Calculated properties

GGA-PBEsol run on Au₃AgSb₄Te₄ (Cm) finished: average distance d_avg from Ag to the 7 nearest atoms = 2.893 Å, average distance d_avg from Au to the 7 nearest atoms = 2.888 Å
GGA-PBEsol run on PdTl₂Cl₃Br (Amm2), substitutional selenium on the bromine site (Se(Br)), 1-in-4 replacement (remark: doubtful) finished: substitution energy = 1.69 eV
HSE06 hybrid DFT run on NiFe₄Mn (0 1 0) surface (Amm2), 5.7 Å thin film (remark: doubtful) finished: work function φ = 3.54 eV
r2SCAN+rVV10 run on AlNiPt₂Co₂ (0 1 0) surface (C2/m), 7.4 Å thin film finished: net magnetic moment μ = 0.81 μ_B/atom
PET-OMat-S (machine-learned potential) run on MoTa₄Nb (P1̄) finished: atomic volume = 17.8 Å^3/atom
GGA-PBEsol run on Sn₂Ge₃Se₂Te₃ (R3m), neutral germanium vacancy defect (Vac(Ge)) (site 3 of 3), supercell of 40 atoms finished: theoretical E_gap (HOMO-LUMO) = 0.000 eV, theoretical largest energy gap near the Fermi level = 0.340 eV
MACE-MPA-0 (machine-learned potential) run on Fe₁₃Si₃ (Pm3̄m), neutral iron vacancy defect (Vac(Fe)) (site 2 of 4), 32-atom supercell, Fe-rich conditions finished: E_f = 2.25 eV
HSE06 hybrid DFT run on Ba2MgSn6 (P-3m1) (remark: doubtful: it includes the strain energy of another functional's geometry) finished: ΔEf = -0.45 eV/atom
HISS run on TaPdCu4 (F-43m), Ag substituting for Pd, 1 in 4 finished: electronic density of states near the Fermi level (within about 0.4 eV) = 0.309 states/eV per atom
HSE06 hybrid DFT run on GeSi₂ (Fmmm), substitutional arsenic on the germanium site (As(Ge)) (next to 2 Ge and 2 Si), 1-in-12 replacement finished: theoretical largest energy gap near the Fermi level = 0.569 eV, theoretical E_gap (HOMO-LUMO) = 0.000 eV
PET-OMat-S (machine-learned potential) run on Sr4AuZn3 (Pmm2), neutral Xe interstitial, 32-atom cell, from the pure elements finished: E_f = 2.38 eV
r2SCAN meta-GGA run on Ga₂NbTa₂ (1 0 0) surface (P4/mbm), 3.4 Å thin film finished: ⟨dNN⟩ = 2.698 Å, slab thickness between the outermost nuclei = 2.502 Å, smallest interatomic separation = 2.686 Å
vdW-DF-C09 run on SnTaZrSe₆ (Cm), 2D form, 2 layers thick finished: theoretical bandgap energy = 0.00 eV
GGA-PBEsol run on α-Ta (0 0 1) surface, 11.5 Å thin film finished: surface energy per unit area = 2.83 J m⁻²; vs measured: Ta (bcc, Im-3m): mean surface energy = 2.9 J/m² (value for 0 K)
r2SCAN meta-GGA run on ordered HfS₁.₅Te₀.₅ (C2/m) (remark: doubtful: it includes the strain energy of another functional's geometry) finished: ΔEf = -1.61 eV/atom
GGA-PBEsol run on Co₂Sc₃Si₃ (Cmcm), substitutional zinc on the silicon site (Zn(Si)) (next to 3 Co, 5 Sc and 1 Si), 1-in-18 replacement finished: substitution energy = 1.66 eV